DFT results

transition-state theory on ωB97M-V//r2SCAN+rVV10 predicts that the etch step (*Si)SiF3 → *SiF + SiF2(g) (SiF2 leaving; once the site has reacted with 2 F2; Ge in place of one of the site's Si neighbours) on Si(100)-(2×1), with one F on each dimer atom (1.18 nm² cell) (remark: r2SCAN+rVV10 missed its lab check on barriers; the products lie above the transition state) has a log10 of the rate constant of the barrier-crossing step at 25 °C, with k in s⁻¹ of -23.5, a log10 of the rate constant of the barrier-crossing step at 250 °C, with k in s⁻¹ of -7.8 and a log10 of the rate constant of the barrier-crossing step at 600 °C, with k in s⁻¹ of 0.6.